Calculated properties

r2SCAN+rVV10 predicts that ordered GaSb0.25As0.75 (P-43m) has an atomic volume of 23.9 Å^3/atom.
DFT-PBEsol gives SrGe3Si4 (R-3m) a density of 3.91 g/cc, a formation energy with respect to competing phases of 39 meV/atom and a D(EF) of 0.07 per eV per atom.
DFT-r2SCAN predicts that CaLaCoN2 (Pnma) has a shear modulus G of 53 GPa and a Young's modulus of 134 GPa.
DFT-r2SCAN gives the (110) Bi2Ti2O7 surface (Cc) a specific surface energy of 0.85 J m⁻².
DFT-r2SCAN gives Ag7AsSe2S4 (P2_13) a shear modulus G of 13 GPa and a Young's modulus of 36 GPa.
DFT-r2SCAN predicts that CaPt2AuB (P4mm) has a K0 of 153 GPa.
r2SCAN+rVV10 predicts that the (10-13) WMoSe2S2 surface (P-6m2) (remark: may be polar) has a specific surface energy of 1.21 J m⁻².
DFT-HSE06 gives SrTa2N4 (P2_1) (remark: without LO-TO splitting) a top zone-centre optical mode of 1012 cm-1.
vdW-DF3-opt2 gives CaN2 (R-3m) a ΔEf of -0.56 eV/atom.
r2SCAN+U predicts that the (10-1) Na4CrSbO6 surface (C2) has a valence band maximum below the vacuum level of 3.73 eV.
r2SCAN+U+rVV10 predicts that the (100) surface of CuTaCOF6 (P213) has a specific surface energy of 0.07 J m⁻².
r2SCAN+rVV10 predicts that Na2Sn2O3 (I2_13) has a shear modulus G of 29 GPa and a Young's modulus of 69 GPa.
DFT-r2SCAN predicts that Au7InGa3Rh3O14 (R3) has a net magnetization of 0.00 μB per atom.
r2SCAN+rVV10 gives Sr2HgSbO6 (C2/m) an atomic volume of 14.2 Å^3/atom.
DFT-r2SCAN predicts that W4Fe5B6 (P4/mbm) has a maximum magnetic moment on an individual atom of 2.62 Bohr magnetons, a magnetization of 0.60 T, an absolute DOS spin polarization at EF of 12 % and a FM stabilisation energy against the most favourable competing order of -28 meV per magnetic atom.
DFT-HSE06 predicts that Li3MgUO4N (Cm) has a calculated lowest direct bandgap of 3.28 eV.
Boltzmann equation in PET-MAD, on a structure that the potential relaxed and DFT didn't gives K2AgAlAs2 (Ibam) (temperature: 300) an off-diagonal fraction κOD/κL at room temperature (phonon Boltzmann transport, MLFF) of 15.00 %, a 4ph share of the total scattering rate of heat-carrying phonons at room temperature (phonon BTE with an ML potential) of 10.0 %, a mean free path above which phonons carry half of the heat at room temperature (Boltzmann transport, machine-learned potential) of 14.9 nm, an a-axis lattice thermal conductivity at room temperature (BTE, machine-learned potential) of 0.83 W m⁻¹ K⁻¹, a b-axis lattice thermal conductivity at room temperature (machine-learned interatomic potential, phonon BTE) of 0.69 W m⁻¹ K⁻¹ and a lattice thermal conductivity κL in the c direction at room temperature from the phonon BTE with a machine learning interatomic potential of 1.56 W m⁻¹ K⁻¹.
DFT-r2SCAN gives Ag3VSe4 (P-43m) a density of 4.89 g/cc, a formation energy with respect to competing phases of 6 meV/atom and a cohesive energy of the solid of 3.31 eV/atom.
r2SCAN+rVV10 predicts that Cs5SnBi2P (P2_1/c) has a shear modulus G of 8 GPa and a Young's modulus of 20 GPa.
DFT-r2SCAN predicts that Be3V2O8 (C2) has a K0 of 121 GPa.
r2SCAN+rVV10 predicts that KAu (Fm-3m) has an effective electron mass mn* in the direction of lowest mass of 0.32 m_e, a maximum directional electron effective mass of 0.32 m_e, a splitting between the lowest and next conduction bands at the conduction band minimum of 3.57 eV, a minimum interband spacing to the next-higher band over near-edge electron states of 3.27 eV, an energy of the lowest opposite-spin conduction state above the conduction band minimum of 0.00 eV and a minimum eigenvalue of the hole effective-mass tensor of 1.98 m_e.
r2SCAN, from the optical spectrum predicts that MgReC2 (P6_3/mmc) (wavelength: 633, thickness: 10) has a free-carrier plasma energy of 4.07 eV.
r2SCAN+rVV10 gives the (100) KBe4AlAsP3 surface (Imm2) a specific surface energy of 0.97 J m⁻².
r2SCAN+rVV10 predicts that the (11-20) surface of MgIn3Sb3Te (R3m) has a specific surface energy of 0.51 J m⁻².
the Boltzmann equation for a metal (on r2SCAN's electron-phonon coupling, with PBEsol's spin-orbit correction) predicts that Hf2PbC MAX phase (spin-orbit: if heavy) has a phonon-limited electrical resistivity at room temperature (r2SCAN, including any spin-orbit correction) of 19.48 μΩ·cm, a phonon-limited resistivity at room temperature along the most conductive direction (r2SCAN, with any spin-orbit correction) of 13.89 μΩ·cm, a ρ_max/ρ_min over directions (r2SCAN, SOC-corrected where applicable) of 7.14, an electron mean free path λ at room temperature (r2SCAN, with any SOC correction) of 7.6 nm, a τ_Drude(300 K) of 10.2 fs and a r2SCAN resistivity of a square wire of width 8 nm at room temperature, including any spin-orbit correction of 22.6 μΩ·cm.
DFT-r2SCAN predicts that TiWSi4 (P4/mmm) has a K0 of 186 GPa.
DFT-r2SCAN gives TiW3Re2 (P-3m1) a ΔEf of -0.22 eV/atom.
DFT-r2SCAN predicts that the (001) Ti3InN surface (Cmcm) has a specific surface energy of 1.87 J m⁻².
anisotropic Eliashberg theory in r2SCAN gives Ti2TaWC4 (P2/m) an anisotropic Eliashberg Tc (r2SCAN) of 11.4 K.
DFT-HSE06 gives Cu2CdBS3Br (Pmn2_1) an ω_max(Γ) in HSE06 without LO-TO splitting of 840 cm-1, a HSE06 IIR of the most intense line of 1032 km/mol per formula unit, a volume-normalised total infrared band strength at the HSE06 level of 16.23 km/mol per Å³ and a strongest IR line intensity normalized to the sum of all IR intensities, calculated with HSE06 of 41 %.
r2SCAN+rVV10 predicts that Li3Se4 (P1) has an atomic volume of 21.6 Å^3/atom.
DFT-r2SCAN predicts that MnFe2B4 (Immm) has an atomic volume of 7.9 Å^3/atom.